At the harmonic transition-state theory on rev-vdW-DF2 level, the reaction Al(EtCp)(CH3)2* → Al(EtCp)(CH3)* + CH3* on Al/Ru-terminated RuAl(110) (remark: this method missed its lab check on barriers; an adsorbate's ring lies on the surface, and has nearly left its metal) shows a log10 of the forward rate coefficient in s⁻¹ at 200 °C of 13.0, a log10 of the forward rate coefficient in s⁻¹ at 300 °C of 13.0, a log10 of the forward rate coefficient in s⁻¹ at 400 °C of 13.0 and a common logarithm of the rate constant of the back reaction in s⁻¹ per site, at 300 °C and unit coverages of 10.8. At the harmonic transition-state theory on r2SCAN+rVV10//rev-vdW-DF2 level, the reaction Mo(CH2CHCH2)Cp(CO)2* → Mo(CH2CCH2)Cp(CO)2* + H* on Mo(321) precovered with 6.6 CO per nm² (1.67 nm² cell) (remark: the same calculation in rev-vdW-DF2 missed its lab check on clean surfaces' barriers; an adsorbate's ring lies on the surface, and has nearly left its metal; the barrier may be far too high, as the path may not begin at the reactant's lowest pose; may be too fast, as any rise to the separated fragments isn't counted) shows a log10 of the forward rate coefficient in s⁻¹ at 200 °C of 8.6, a log10 of the forward rate coefficient in s⁻¹ at 300 °C of 9.4 and a log10 of the forward rate coefficient in s⁻¹ at 400 °C of 9.9. According to harmonic transition-state theory on r2SCAN+rVV10//rev-vdW-DF2, TiI₂* → TiI* + I* on Si/Ti-terminated Ti₅Si₃(0001) (remark: the same calculation in rev-vdW-DF2 missed its lab check on barriers; run without spin, with rev-vdW-DF2's change with spin added) has a log10 of the forward rate coefficient in s⁻¹ at 200 °C of 11.6, a log10 of the forward rate coefficient in s⁻¹ at 300 °C of 11.7 and a log10 of the forward rate coefficient in s⁻¹ at 400 °C of 11.8. According to harmonic transition-state theory on optB88-vdW//rev-vdW-DF2, the reaction Pt(CH3)2(CO)2* → Pt(CH3)(CO)2* + CH3* on Si-terminated PtSi(011) (axes b < a < c) precovered with 5.7 Cl per nm² (slab cell with a surface area of 1.58 nm²) (remark: the same calculation in rev-vdW-DF2 missed its lab check on clean surfaces' barriers; the surface itself rearranges; may be too fast, as any rise to the separated fragments isn't counted) has a log10 of the forward rate coefficient in s⁻¹ at 200 °C of -8.3, a log10 of the forward rate coefficient in s⁻¹ at 300 °C of -4.8 and a log10 of the forward rate coefficient in s⁻¹ at 400 °C of -2.4.